First-principles data

## FeMnAc$_2$O$_6$ (space group No. 12)
r2SCAN+U results
volume: 13 Å³ per atom

## Sr3MnO4 (space group Fmmm)
r2SCAN+U results
volume: 17 Å³ per atom

## orthorhombic UBr₃Cl (space group Imm2)
r2SCAN+rVV10 results
volume: 30 Å³ per atom

## CoFeO2 (space group Aem2)
r2SCAN results
volume: 12 Å³ per atom